Calculations on an O atom (bonded to 2 In and 1 Zn; 3.03 Å from the defect) at interstitial H (charge -1; as H on metal; nearest metals Zn at 1.7 Å, Zn at 1.7 Å, In at 2.6 Å, Ga at 3.3 Å and Zn at 3.3 Å) in amorphous InGaZnO4 with DFT (r2SCAN) (remark: not checked against measurements; a learned potential made the glass; usually not the lowest form at this charge; without the cell's charged background, about 0.2 eV higher per unit of positive charge; with the core hole its sign may differ) yield a ΔEB(O 1s, initial state) with respect to the pristine-film O average of -0.56 eV and an O 1s binding energy shift in the initial-state approximation, relative to the same atom without the defect of -0.01 eV.